First-principles data

Zn8TeSe7(112) (space group P-4m2, No. 115) was studied in DFT-r2SCAN, where its γ_surf equals 0.68 J/m2.
Within DFT-r2SCAN, the (10-11) surface of Hf2ZnN (space group P63/mmc) is found to have a work function Φ of 3.76 eV.
the SrF2(110) [Fm-3m]/Ga2O3(100) [C2/m] interface was studied in r2SCAN+rVV10 with HSE06 band edges, where its hole barrier from the film into the substrate equals -2.08 eV and its electron barrier from the substrate into the film equals 2.82 eV.
Zr(0001) [P63/mmc] on top of Ca3SnO(110) [Pm-3m] was studied in r2SCAN+rVV10, where its shortest nearest-neighbor distance across the interface equals 2.91 Å and its interfacial dipole energy equals 2.35 eV.